crystal  space group  theory  enthalpy of formation [eV atom⁻¹]
SmPd2Pb  Fm-3m  r2SCAN  -0.73
Nb5AlSb2  I4/mcm  r2SCAN  -0.38
TaNi12Ge3  P4/mmm  PBEsol  -0.35
ScTaFe4  P-6m2  r2SCAN  -0.12
Hf5Pd3  P4/mmm  r2SCAN  -0.53
TiFeSi  P-62m  r²SCAN+rVV10  -0.66
NaSnP  P6_3mc  r²SCAN+rVV10  -0.39
KLi5Nb6O12  P6_3/mmc  r2SCAN  -2.56